Calculated properties

Compound, Symmetry, Case, Theory, Remark, Result
"InGaZnO4 (amorphous, 6.9 surface OH per nm²)", -, "Si atom (in ClHSi; bonded to H and Cl, and to 2 O of the surface) of the adsorbed product of the step O-H* + O-SiHCl2* → (O)2SiHCl* + HCl (earlier: SiHCl3 binds at O-H and loses Cl as HCl), coverage 0.86 per nm²", HSE06 ΔSCF on r²SCAN+rVV10 geometries, "not checked against measurements; one small patch, and a learned potential made the glass; the surface is metastable, as it has a lower form; the product may have lower forms", Si 2p3/2 core-level shift relative to Si bonded to H and 3 Cl in gas-phase SiHCl3 -2.65 eV
the gas-phase reaction Rh(allyl)(CO)3 → Rh(CO)3 + allyl, -, -, r²SCAN-D4//PBE0-D3(BJ), not checked against measurements, BDE_298 216.4 kJ mol⁻¹
cubic C, "Fd-3m, cubic", "Ga_i migration, path: the lowest for long-range travel along one line, charge +1", r²SCAN, -, Em 3.56 eV
a regular Al-O bond near the interface of amorphous Al2O3 on amorphous InGaZnO4, -, "0.1 Å into the amorphous InGaZnO4 from interface 1, total charge 0, reaction: Al-O + H2 → Al-H + H-O", RPBE, one path at one site in one model; the bonds that change differ from those named; a doubtful saddle; no saddle lies above both ends; not checked against measurements, apparent activation energy relative to the separated neutral site and gas-phase H2 2.45 eV
"TiN (100), bare", -, "reaction AcOH → OAc* + H* (by O-H scission, with the H going to the surface's N; AcOH = acetic acid), 1.16 nm² cell", rev-vdW-DF2//r²SCAN+rVV10, r2SCAN+rVV10 missed its lab check on barriers; its electronic state is in doubt; the saddle may be that of another motion, ΔE‡ (from the adsorbed state) 0.03 eV; transition-state energy relative to the separated reactants -1.01 eV; largest step barrier relative to a minimum on the path 0.49 eV
"tricarbonyl(2,3-dimethylbutadiene)ruthenium adsorbed on bare Ru(0001)", -, "coverage 0.99 per nm², intact", r²SCAN+rVV10, "at best metastable, as a reacted form is lower in r2SCAN+rVV10", "deformation energy of the surface 0.69 eV; adsorbate deformation energy 2.89 eV; interaction energy (E_int) of the distorted fragments, adsorbate and surface -7.73 eV; nonlocal correlation contribution to the adsorption energy (dispersion) -1.12 eV"
amorphous indium gallium zinc oxide with an atomic ratio of In:Ga:Zn = 4:2:3, -, "O atom (neighbours Zn at 2.02 Å (which has 4 O), In at 2.04 Å (5 O), Zn at 2.11 Å (5 O), In at 2.12 Å (6 O)), defect-free, quenched sample 1, 1 eV broadening, energy scale calibrated to ZnO's measured peak", LAK with a full core hole on r²SCAN geometries, not checked against measurements; a learned potential made the glass, O K-edge XAS peak cross-section (1st of 5 peaks) 0.70 Mb; oxygen K-edge photoabsorption cross section at peak 2 of 5 0.62 Mb; O K-edge XANES intensity at the top of peak 3 of 5 (as a cross section) 0.87 Mb; maximum cross-section of the 4th of 5 peaks in the O K-edge absorption spectrum 0.84 Mb; maximum cross-section of the 5th of 5 peaks in the O K-edge absorption spectrum 0.35 Mb
cubic In2O3, -, "Ga_In-V_O complex, charge +2, on the In site with 6 O at 2.13 to 2.23 Å, atom: O with 1 Ga at 1.96 Å and 3 In at 2.14 to 2.41 Å, 2.0 Å from the defect", PBEsol ΔSCF on r²SCAN geometries, such values missed their lab check, O 1s XPS chemical shift relative to the defect-free host 1.00 eV
gas-phase dissociative electron attachment e⁻ + La(iPr-fmd)2 → La(iPr-fmd)⁻ + iPr-fmd, -, "iPr-fmd: N,N'-diisopropylformamidinato", B2GP-PLYP-D3(BJ)//ωB97X-D3(BJ), not checked against measurements; spin-contaminated, 0 K thermochemical threshold energy 4.79 eV
beta-Si3N4, -, "Si_N-V_N complex, on the N site with 3 Si neighbours at a mean 1.73 Å and the N site with 3 Si neighbours at a mean 1.74 Å, net spin 0 μB at charge +2 and 1 μB at charge +1, in a metastable form at charge +2", HSE06, such values missed their lab check, emission FWHM at 0 K for electron capture in charge state +2 0.59 eV
(101)-oriented α-cristobalite SiO2 with a single-silanol surface concentration of 4.9 × 10¹⁴ cm⁻², -, "S atom (in Br2HHfS; bonded to H and Hf; accepting an H bond from O) of the adsorbed product of the step O-HfBr3* + H2S → O-HfBr2(SH)* + HBr (earlier: HfBr4 binds at O-H and loses Br as HBr), coverage 0.61 per nm²", HSE06 ΔSCF on r²SCAN+rVV10 geometries, "its lab check passed, but had no case like this; the product may have lower forms", "S 2p3/2 core-level binding energy (CLBE, from the surface's pre-adsorption vacuum level, aligned to one measured peak) 167.95 eV"
Si substituting for Ti at the coincidence interface of C54 TiSi2(001) with Ta-terminated WC-type TaN(0001), -, "most stable site, one antisite atom per 1.38 nm², matched at 7:19 surface cells, rotated by 4.2°, TaN strained by -1.2% and -1.8%, with a the shortest axis and c the longest", r²SCAN, "an idealized interface, with no sites tried inside the TaN; the host has moments that may be an artifact", nearest-neighbour Si-Si distance of the antisite atom 2.33 angstrom; closest Si-Ta contact of the antisite atom 2.74 angstrom; closest Si-Ti contact of the antisite atom 2.86 angstrom; q_Bader(Si antisite) -0.34 e; volume of the Voronoi polyhedron around the Si antisite atom 16.7 Å3
(100)-(2×1) Si0.5Ge0.5 with one Cl on each dimer atom, -, "etch step (*Si)GeCl3 + *Si-Cl → *Si-*Si + GeCl4(g), where the two that stay were already bonded before the step (GeCl4 leaving, with a neighbour's Cl; once the site has reacted with 2 Cl2), at a site where one Ge atom starts bonded to Cl at 2.17, Cl at 2.17, Cl at 2.17, Si at 2.52 Å, 1.22 nm² cell", HSE06-D3(BJ)//r²SCAN+rVV10 with a ωB97M-V cluster correction, r2SCAN+rVV10 missed its lab check on desorption; includes the strain of a crowded layer; one random arrangement of the alloy, reaction energy including product desorption 0.42 eV; desorption energy of the gaseous reaction product 0.39 eV
the reaction AlHF2* → AlHF* + F* on W(110), -, -, r²SCAN+rVV10//rev-vdW-DF2, this method puts whole depositions too far uphill, "surface reaction energy ΔE, each adsorbate in its own cell 0.32 eV"
4H-SiC, -, "N_i-O_i complex, 4H polytype, charge +2, spin 1/2, about Cs symmetry, nucleus: O with 1 C at 1.43 Å and 2 Si at 1.71 to 1.74 Å, part of the defect, 2.11 Å from the atom with the most spin", r²SCAN on HSE06 geometries, -, oxygen-17 quadrupole coupling constant (QCC) 8.70 MHz; spin-up minus spin-down electron count in the atom's Voronoi cell 0.015 electrons
amorphous In-Ga-Zn oxide (In:Ga:Zn = 1:1:2), -, "In atom (bonded to 4 O; to 5 O without the defect; 2.37 Å from the defect) at an O vacancy (charge +2; the missing O was bonded to 2 In and 2 Zn; nearest metals Zn at 2.0 Å, In at 2.4 Å, In at 2.4 Å, Zn at 3.0 Å and Ga at 3.4 Å)", r²SCAN, "not checked against measurements; a learned potential made the glass; includes a lasting rearrangement of the glass; without the cell's charged background, about 0.2 eV higher per unit of positive charge; with the core hole its sign may differ", "initial-state ΔBE(In 1s) vs. the In mean in the defect-free film 0.77 eV; In 1s BE shift (initial state only, same atom, defective minus pristine) 0.44 eV"
monoclinic HfO2, -, "Sn_Hf-N_i complex, charge +3, C1 symmetry", HSE06 at r²SCAN's lattice, the structure may be metastable in r2SCAN, "average N–O bond length (3 bonds of the defect N, 96-site supercell, single k-point) 1.390 angstrom"
Ga2O3 in the amorphous phase, -, "Ga atom (with a share of the trapped electrons; neighbours O at 1.87, 1.91 and 1.95 Å; nearest metal Ga at 2.52 Å; 1.26 Å from the defect) at an O vacancy (charge 0; the missing O was bonded to 3 Ga; nearest metals Ga at 1.3 Å, Ga at 1.7 Å, Ga at 2.4 Å, Ga at 3.3 Å and Ga at 3.7 Å)", r²SCAN, not checked against measurements; a learned potential made the glass; with the core hole its sign may differ, "initial-state ΔBE(Ga 1s) vs. the Ga mean in the defect-free film 0.14 eV; Ga 1s BE shift (initial state only, same atom, defective minus pristine) 0.29 eV"
hydroxylated m-ZrO2(-111) at a bridging OH coverage of 4.5 nm⁻², -, "C atom (in C4H9S; bonded to 2 H, C and S) of reacted BuSH (split into C4H9S (on Zr) and H (on O)), coverage 0.75 per nm²", r²SCAN ΔSCF on r²SCAN+rVV10 geometries, "its lab check passed, but had no case like this; other products may be lower", "C 1s core-level binding energy (CLBE, from the surface's pre-adsorption vacuum level, aligned to one measured peak) 289.35 eV"
substrate-free alpha-Al2O3 film (R-3c corundum) with (01-12) orientation and 7 layers of cations, -, "indexed on a 4.8 × 4.8 × 13.0 Å cell, bare", r²SCAN on r²SCAN+rVV10 geometries, not checked against measurements, "surface energy σ (mean of both faces) 2.35 J/m²; energy relative to the bulk α (corundum, R-3c) phase 510.3 meV per cation; absolute vacuum-level difference between the two surfaces 1.90 eV"
[Hf(HO2)(OH)3(H2O)2] = [Hf(O2)(OH)3(H2O)2]⁻ + H⁺ in aqueous solution, -, "ligand, in any protonation state: peroxide", PBE0-D3(BJ)/SMD//B3LYP-D4 with no outer waters and a literature proton hydration energy, the same calculation in ωB97M-V/SMD missed its lab check; the method's mean absolute error on like measurements is 4.1 log units, −log₁₀ Ka (T = 25 °C) 7.6
the gas-phase dissociative electron attachment e⁻ + LuBr2 → LuBr + Br⁻, -, -, r²SCAN-D4//ωB97X-D3(BJ), not checked against measurements, 0 K thermochemical threshold energy 0.93 eV
(2×1) phase of Br-covered Si(001), -, "reaction H(g) + Br* → HBr(g) (abstraction by a radical) at a surface Si atom, 2.36 nm² cell", HSE06-D3(BJ)//r²SCAN+rVV10 with a CCSD(T) cluster correction, r2SCAN+rVV10 missed its lab check on barriers, "transition-state energy relative to the adsorbed state 0.31 eV; transition-state energy relative to the separated reactants 0.28 eV; backward barrier from the adsorbed products 0.85 eV; energetic span δE, max(Ej − Ei) with state j after state i, desorption included 0.31 eV"
near-interfacial H_i defect in an a-Al2O3/a-InGa3Zn2O8 stack, -, "5.5 Å into the amorphous InGa3Zn2O8 from interface 2, bonded to 1 O at charge +1, bonded to 2 Ga at charge -1", r²SCAN, one site in one model; the same calculation in HSE06 missed its lab check, "effective electron correlation energy, U_eff, of the defect in charge state 0 -3.77 eV"
clean Mo(110), -, "MoO2Br2 adsorbed, 1.12 nm² cell", RPBE//r²SCAN+rVV10, not checked against measurements; the adsorbed molecule has a nearly broken bond, "adsorption energy of the intact molecule, negative when bound -2.92 eV"
surface reaction NbF* + H* → Nb* + HF* on the Si-terminated NbSi2(10-12) surface, -, -, harmonic transition-state theory on optB88-vdW//rev-vdW-DF2, "the same calculation in rev-vdW-DF2 missed its lab check on barriers; the surface itself rearranges; only an estimate, as no saddle converged", "lg(k_rev/s⁻¹) at 300 °C, site-normalised, unit coverages 13.1"
"fluorinated wurtzite ZnO(10-10), with 11.9 F per nm²", -, "reaction Zn(SCH3)2* → Zn vacancy + Zn(SCH3)2(g) at a top Zn atom (originally bonded to 4 F and 1 O), 1.34 nm² cell", HSE06-D3(BJ)//r²SCAN+rVV10, "not checked against measurements; the surface is metastable, as it has a lower form", E_des(etch product) 3.24 eV
a-GaZnO (Ga:Zn = 1:5), -, "O atom (bonded to 4 Zn at 1.89 to 1.98 Å), defect-free, quenched sample 2", HSE06 on r²SCAN geometries, such values missed their lab check; a learned potential made the glass, ¹⁷O QCC (C_Q) -1.66 MHz
ligand-exchange pathway from Al(CH3)3 + AlH3 to AlH(CH3)2 + AlH2(CH3) in the gas phase, -, -, PW6B95-D3(BJ)//ωB97X-D3(BJ), not checked against measurements, enthalpy of reaction at 298 K -1.1 kJ mol⁻¹
hexagonal AlN, "P63mc, hexagonal", "lattice Al atom given an initial recoil energy, wurtzite structure, bonded to 4 N, 192-atom cell at 0 K, kicked along [-0.51 0.89 -0.38 -1], 42° from pointing at a bonded neighbour, on a line that passes 0.5 Å from the N atom 4.3 Å ahead, one trajectory after a recoil of 51.4 eV", HSE06 on r²SCAN geometries, not checked against measurements, "highest potential energy of any trajectory frame, referenced to the ideal crystal 36.19 eV"
polar orthorhombic (Pca21) Hf0.5Zr0.5O2 with Al on 6.25% of the cation sites and Ta on 6.25% of the cation sites, -, "stress-free, one quasi-random Hf14Zr14Al2Ta2O64 cell, single domain, axis 1 the long one and 3 along the polarization as counted from fluorite", r²SCAN, not checked against measurements, elastic constant C44 85 GPa; elastic constant C55 70 GPa; elastic constant C66 113 GPa
bilayer of H-WSTe (Te-W-S from the bottom) on MoSe2 sliding from AbA BaB to AbA CbC stacking, -, "sites lettered from the bottom, anions in capitals, strained to a common lattice", rev-vdW-DF2, not checked against measurements, "unit-cell parameter 3.320 angstrom; Δ(V_vac,top − V_vac,bottom) 17.7 mV; switchable out-of-plane polarization P_2D (half the absolute change in dipole per area) 0.079 pC/m"